| crystal | space group | case | functional | result |
|---|---|---|---|---|
| Pb2ZrTiO6 | Pmm2 | +2% uniaxial strain along [001], other dimensions held | GGA-PBE | ⟨dNN⟩ 2.043 Å; minimum first-shell coordination distance d_min of Pb 2.485 Å; maximum distance from Pb to its first-shell neighbors 2.552 Å |
| Zr2AlC MAX phase | P63/mmc | -3% biaxial strain in the (0001) plane, other dimensions held | r²SCAN | ⟨dNN⟩ 2.445 Å; minimum first-shell coordination distance d_min of Zr 2.258 Å; maximum distance from Zr to its first-shell neighbors 2.258 Å |
| CdMnSeTe | Cm, No. 8 | (001) plane strained biaxially by -1.5%, remaining dimensions unchanged | GGA-PBEsol | ⟨dNN⟩ 2.575 Å; minimum first-shell coordination distance d_min of Te 2.650 Å; maximum distance from Te to its first-shell neighbors 2.767 Å |
| Cd3ZnBr8 | - | 2D form | LDA | ⟨dNN⟩ 2.661 Å; thickness excluding van der Waals radii 3.203 Å; cell length a 3.833 Å; b lattice parameter 13.34 Å; average of the 3 shortest interatomic distances from the Br site 2.693 Å |